Simulation summary

| Formula | Space group | System | Functional | Remark | Surface energy [J m-2] |
|---|---|---|---|---|---|
| (CS2)(S12) | R-3m | (01-12)-oriented surface | r2SCAN+rVV10 | - | 0.1 |
| Cd6ZnSb2Te4 | C2/c | (016)-oriented surface | r2SCAN+rVV10 | - | 0.4 |
| Ac3AsS3 | R3c | (10-10) surface | r²SCAN | - | 0.8 |
| CsKNa2Li12Si4O16 | I4/m | (001)-oriented surface, same orientation, cut at a different position | r²SCAN | - | 2.8 |
| KGaTiO4 | I-4 | (100)-oriented surface | r²SCAN | - | 0.8 |
| Ni3ZnGa2 | P6/mmm | (0001)-oriented surface, NSP calculation | r²SCAN | - | 1.6 |
| In7AlAs8 | C2 | (102)-oriented surface | r2SCAN+rVV10 | - | 0.7 |
| UHf3C4 | Pmmm | (201)-oriented surface | r²SCAN | - | 1.6 |
| La8PtUTa6O32 | P1 | (001)-oriented surface | r²SCAN | may be polar | 1.1 |
| Sc2GaTe | P6_3/mmc | (10-14)-oriented surface | r²SCAN | - | 1.1 |
| Ti2GaGeC | P21/m | (10-2) surface | r²SCAN | - | 1.6 |
| Zr6GeSb | P-4 | (001)-oriented surface | r²SCAN | - | 1.6 |
| Li5AlO4 | Pmmn | (101)-oriented surface | r²SCAN | - | 0.8 |
| Th5N4H8 | P-1 | (001) surface | r²SCAN | - | 0.5 |
| BaTeSe | Cc | (10-1)-oriented surface | r2SCAN+rVV10 | - | 0.3 |
| Ce2MnN3 | Immm | (110)-oriented surface | GGA-PBEsol | - | 1.6 |
| VO2F | P2_1/c | (201)-oriented surface | r2SCAN+U+rVV10 | - | 0.4 |
| Fe2Al | P-3m1 | (11-20)-oriented surface | r²SCAN | - | 2.2 |
| MoO3 | Cmcm | (011)-oriented surface | r²SCAN | - | 0.3 |
| Ca4SnSe2S3 | P4/nmm | (001)-oriented surface | r²SCAN | - | 0.2 |
| Ra2AuI3 | P2_1/m | (101)-oriented surface | r2SCAN+rVV10 | - | 0.3 |
| Co4Sc3Cr2V3O16 | P2 | (110)-oriented surface | r²SCAN | - | 1.3 |
| BaLa2O4 | P3m1 | (0001)-oriented surface | r2SCAN+rVV10 | - | 0.5 |
| ZrAsP | C2/m | (10-1)-oriented surface | r²SCAN | - | 0.7 |